First-principles data

Sc2Mg3Ga3 [No. 6] by r²SCAN -> formation energy -0.36 eV/atom
Sr2Ca6Mn7TiO24 [P1] by r2SCAN+U -> formation energy -2.64 eV/atom
KCaIBr2 [No. 63] by r2SCAN+rVV10 -> formation energy -2.05 eV/atom
KInUCl6 [P-31c] by r2SCAN+U -> formation energy -1.90 eV/atom
Cs3SrNp2O9 [No. 156] by r2SCAN+U -> formation energy -2.64 eV/atom
KAg3TiS4 [No. 215] by r2SCAN+rVV10 -> formation energy -0.84 eV/atom
La2AgBi4 [No. 115] by r2SCAN+rVV10 -> formation energy -0.73 eV/atom
CsRhPbH6 [No. 156] by r²SCAN -> formation energy -0.15 eV/atom
LaNi3CuAl [No. 187] by r²SCAN -> formation energy -0.35 eV/atom
CaCoN [P4/mmm] by r²SCAN -> formation energy -0.69 eV/atom
ScPdZn [No. 189] by r²SCAN -> formation energy -0.71 eV/atom
La3Cu4 [No. 63] by r²SCAN -> formation energy -0.14 eV/atom
C21H15BrN2S [P-1] by r2SCAN+rVV10 -> formation energy 0.05 eV/atom
PbMg3Cl8 [No. 166] by r2SCAN+rVV10 -> formation energy -1.97 eV/atom
PtAu4 [Cmmm] by r²SCAN -> formation energy 0.07 eV/atom
Ce2PuBr8 [No. 12] by r2SCAN+rVV10 -> formation energy -2.07 eV/atom
CaLaMg14 [No. 187] by r²SCAN -> formation energy 0.02 eV/atom
TaVBr6 [P-31m] by r2SCAN+U+rVV10 -> formation energy -1.07 eV/atom
YMgRhSi2 [No. 12] by r²SCAN -> formation energy -0.74 eV/atom
NiInTaSe3 [No. 11] by r²SCAN -> formation energy -0.64 eV/atom
Sr3Rh2P [R-3c] by r²SCAN -> formation energy -0.66 eV/atom
Mn3O5(OH) [No. 8] by r2SCAN+U -> formation energy -1.76 eV/atom
Ba2YCu2CoO7 [No. 47] by r2SCAN+U -> formation energy -2.17 eV/atom
C16H39NaO6Si3 [No. 146] by r2SCAN+rVV10 -> formation energy -0.38 eV/atom
Cu2ZnO4 [No. 57] by r²SCAN -> formation energy -0.86 eV/atom
Nb5VW4 [No. 123] by r²SCAN -> formation energy -0.01 eV/atom
Sc3MoAl8 [No. 160] by r²SCAN -> formation energy -0.42 eV/atom
SrNi2In5 [No. 71] by r²SCAN -> formation energy -0.33 eV/atom
FeRh4PdGa2 [P4/mmm] by r²SCAN -> formation energy -0.43 eV/atom
Ba3InRuIrO9 [No. 186] by r²SCAN -> formation energy -2.08 eV/atom
CrRhPt14 [No. 123] by r²SCAN -> formation energy -0.10 eV/atom
Ca2Pd2Zn [No. 15] by r²SCAN -> formation energy -0.69 eV/atom